r2SCAN predicts that magnesium-doped HfO2 in the polar Pca2_1 phase, Mg on 6.25% of cation sites with compensating V_O on 3.12% of O sites ((111) film at +2% biaxial strain, one quasi-random Hf30Mg2O62 cell, uniform polarization reversal with the polar and spacer layers swapping roles) (remark: not checked against measurements; another path to the same state is lower) has a switching barrier Eb of 62.7 meV per formula unit.
r2SCAN predicts that a boron-on-nitrogen antisite (B_N) in c-boron nitride (net spin 1 μB at charge -1 and 0 μB at charge -2) (remark: this method missed its lab check) has a (-1/-2) defect level above the top of the valence band of 3.28 eV and a (-1/-2) defect level below the bottom of the conduction band of 1.72 eV.
PBEsol on r²SCAN geometries gives Mg at an Ti site in a-Ti35Al15N50 (mean over sites) (remark: not checked against measurements; a learned potential made the glass) an E_sub (vs. bulk Mg and bulk Ti) of 1.32 eV.
HSE06 predicts that H_i in a-In-La-O (In:La = 5:1) (mean over sites) (remark: a learned potential made the glass; not checked against measurements; a larger cell would probably lower r2SCAN's barrier at some sites) has a lowest single-hop barrier from metal-bound H to hydroxyl, charge state -1 of 1.18 eV.
PBEsol predicts that the perovskite compound LaLuO3 ((111) film at +2% biaxial strain, space group P21/c, pseudocubic axes a ≤ b ≤ c) (remark: not checked against measurements) has a lattice parameter a of 4.145 Å, a lattice parameter b of 4.145 Å, a length of lattice vector c of 4.202 Å, a V/Z of 72.12 Å3, a mean interoctahedral B–X–B bond angle of 142.2 deg and a maximum lattice angle deviation from 90° of 2.1 deg.
PBEsol on HSE06 geometries predicts that the hydrogen-yttrium pair (H_i–Y_Zr) in HfZrO4 (HZO) [Pc, No. 7] (polar orthorhombic phase, Hf and Zr in alternate (001) planes, charge -1, spin 1/2, about C1 symmetry, nucleus: Zr with 7 O at 2.04 to 2.31 Å, 3.55 Å from the atom with the most spin) (remark: this charge is never the stable one) has a spin density integrated over the atom's Voronoi cell of 0.011 electrons.
r²SCAN+rVV10 predicts that a free-standing (112) film of 8 cation layers cut from tetragonal (P42/nmc) ZrO2 (indexed on a 3.6 × 3.6 × 5.2 Å cell, with 1 × (O replaced by 2 F) on each face per 37 Å² cell) (remark: not checked against measurements; the bare film is only metastable; it may have no barrier to the lower form; only metastable) has an energy of the exchange reaction between the bare film and HF, evolving H2O, per O replaced by 2 F (negative if exothermic) of -3.167 eV and a change in ionization potential relative to the bare film (from the bulk VBM, averaged over both surfaces) of 1.71 eV.
rev-vdW-DF2 predicts that the band of the antisymmetric Sn-H stretch of SnH2 bonded to Ge (one mode per cell) at the reacting site after the step SnH4(g) → SnH3* + H* (at neighbouring atoms of two dimers in one row (bare Si and bare Ge)) on clean 2×1-reconstructed Si(001) surface (2.4 nm² cell) (remark: not checked against measurements; the product may have lower forms) has an infrared intensity per cell for polarization perpendicular to the surface of 3.0 km/mol.